DFT results

ReRuIr2 (#63)
functional: derived from the RPA on the volume (on r²SCAN's orbitals)
density (RPA): 19.78 g/cm3

Mg4(BH4)(BO3)2F (#3)
functional: derived from the RPA on the volume (on r²SCAN's orbitals)
density (RPA): 1.70 g/cm3

ReRuOsIr (#38)
functional: derived from the RPA on the volume (on r²SCAN's orbitals)
density (RPA): 19.84 g/cm3

Si2O3NH (#160)
functional: derived from the RPA on the volume (on r²SCAN's orbitals)
density (RPA): 1.81 g/cm3

Al2GeO5 (#58)
functional: derived from the RPA on the volume (on r²SCAN's orbitals)
density (RPA): 3.77 g/cm3

LiNbO3-type ZnSnO3 (R3c)
functional: derived from the RPA on the volume (on r²SCAN's orbitals)
density (RPA): 6.90 g/cm3

trigonal silver fulminate (AgCNO) (R-3)
functional: derived from the RPA on the volume (on r²SCAN's orbitals)
density (RPA): 3.80 g/cm3
measured: density = 3.796 g/cm³ (trigonal, single crystal, X-ray density, X-ray diffraction)

Ba2ZnUO6 (#225)
functional: derived from the RPA on the volume (on r²SCAN's orbitals)
density (RPA): 7.54 g/cm3